{"compound": "ordered Mg0.5Cd0.25Hg0.25Te", "space_group": "I-4", "method": "DFT (r2SCAN)", "unit-cell edge length a [angstrom]": 6.533, "c [angstrom]": 12.97}
{"compound": "YRe4Si2", "space_group": "P42/mnm", "method": "DFT (r2SCAN)", "unit-cell edge length a [angstrom]": 7.357, "c [angstrom]": 4.128, "crystallographic density D_x [g/cm³]": 13.23, "mean nearest-neighbour distance [angstrom]": 2.518, "separation of the closest pair of atoms [angstrom]": 2.438}
{"compound": "A15 Nb3Ge", "space_group": "Pm-3n", "system": "Sc_Nb, 8.33% Sc", "method": "DFT (r2SCAN)", "unit-cell edge length a [angstrom]": 5.170, "average distance from the dopant site to its 14 nearest neighbors [angstrom]": 3.028, "volumetric strain based on volume per atom [%]": 1.306}
{"compound": "V6WSi", "space_group": "Pm-3", "system": "Ti_V, 1 in 24", "method": "DFT (r2SCAN)", "unit-cell edge length a [angstrom]": 4.770, "average distance from the dopant site to its 14 nearest neighbors [angstrom]": 2.792, "volumetric strain based on volume per atom [%]": 0.747}
{"compound": "AgCr4MnSe8", "space_group": "I-4m2", "system": "As_Se (next to 3 Cr and 1 Mn), 1 in 16", "method": "DFT (r2SCAN)", "unit-cell edge length a [angstrom]": 7.528, "c [angstrom]": 10.64, "average distance from the dopant site to its 4 nearest neighbors [angstrom]": 2.537, "volumetric strain based on volume per atom [%]": -0.512}
{"compound": "MnCo3Ga2", "space_group": "P-3m1", "method": "DFT (r2SCAN)", "unit-cell edge length a [angstrom]": 4.027, "c [angstrom]": 9.893}
{"compound": "Ru3Te8", "space_group": "R-3", "method": "DFT (r2SCAN)", "unit-cell edge length a [angstrom]": 9.351, "c [angstrom]": 10.88}
{"compound": "LaRu2GeSi", "space_group": "I4mm", "method": "DFT (r2SCAN)", "unit-cell edge length a [angstrom]": 4.263, "c [angstrom]": 10.08, "crystallographic density D_x [g/cm³]": 8.008, "mean nearest-neighbour distance [angstrom]": 2.563, "separation of the closest pair of atoms [angstrom]": 2.367}
{"compound": "LaGaSbBi", "space_group": "P21", "system": "Sn substituting for Bi, 1 in 8", "method": "DFT-PBEsol", "unit-cell edge length a [angstrom]": 4.372, "cell length b [angstrom]": 4.421, "c [angstrom]": 11.70, "average distance from the dopant site to its 8 nearest neighbors [angstrom]": 3.248, "volumetric strain based on volume per atom [%]": -0.551}
{"compound": "CaPS3", "space_group": "P21/c", "system": "I substituting for S (site 3 of 3), 1 in 24", "method": "hybrid DFT (HSE06)", "unit-cell edge length a [angstrom]": 6.618, "cell length b [angstrom]": 7.416, "c [angstrom]": 11.17, "average distance from the dopant site to its nearest neighbor [angstrom]": 2.864, "volumetric strain based on volume per atom [%]": 3.462}
{"compound": "Lu2Si2O7", "space_group": "C2/m", "system": "Rh substituting for Si, 25% Rh", "method": "hybrid DFT (HSE06)", "unit-cell edge length a [angstrom]": 6.635, "cell length b [angstrom]": 9.133, "c [angstrom]": 4.772, "average distance from the dopant site to its 4 nearest neighbors [angstrom]": 1.900, "volumetric strain based on volume per atom [%]": 1.893}
{"compound": "Cs2TaF2Br4", "space_group": "C2/m", "method": "DFT (r2SCAN)", "unit-cell edge length a [angstrom]": 10.17, "cell length b [angstrom]": 10.86, "c [angstrom]": 7.383}
{"compound": "MgBi2O4", "space_group": "C2/m", "method": "hybrid DFT (HSE06)", "unit-cell edge length a [angstrom]": 10.34, "cell length b [angstrom]": 3.365, "c [angstrom]": 6.727, "crystallographic density D_x [g/cm³]": 7.930, "mean nearest-neighbour distance [angstrom]": 2.088, "lattice angle β of the conventional cell [degrees]": 115.0}
{"compound": "FrAg2CuSe2", "space_group": "C2/m", "method": "DFT (r2SCAN)", "unit-cell edge length a [angstrom]": 9.565, "cell length b [angstrom]": 5.979, "c [angstrom]": 7.065}
{"compound": "wurtzite-kesterite Ag2ZnSiS4", "system": "Sb_S (site 2 of 4), 1 in 16", "method": "hybrid DFT (HSE06)", "unit-cell edge length a [angstrom]": 6.526, "cell length b [angstrom]": 6.589, "c [angstrom]": 10.39, "average distance from the dopant site to its 4 nearest neighbors [angstrom]": 2.651, "volumetric strain based on volume per atom [%]": 2.231}
{"compound": "ordered Sc0.875Al0.125N", "space_group": "Pmmm", "system": "O_N (site 1 of 4), 1 in 16", "method": "DFT (r2SCAN)", "unit-cell edge length a [angstrom]": 3.152, "cell length b [angstrom]": 6.301, "c [angstrom]": 8.864, "average distance from the dopant site to its 6 nearest neighbors [angstrom]": 2.276, "volumetric strain based on volume per atom [%]": -0.193}